DFT results

| Compound | System | Method | Remark | Result |
|---|---|---|---|---|
| neutral Zr atom interacting with a neutral Ag atom in vacuum | collision treated classically, repulsive wall only, lowest state found, as a function of relative translational energy | scalar-relativistic LDA | not checked against measurements | MTCS at 100 eV 4.74 Å²; MTCS at 300 eV 3.08 Å²; MTCS at 1000 eV 1.78 Å²; MTCS at 3000 eV 0.953 Å² |
| an isolated pair of neutral Na and Te atoms | lowest electronic state found, classical scattering by the repulsive part of the potential, by centre-of-mass energy | scalar-relativistic PBE0 | not checked against measurements | MTCS at 100 eV 3.65 Å²; MTCS at 300 eV 2.21 Å²; MTCS at 1000 eV 1.09 Å² |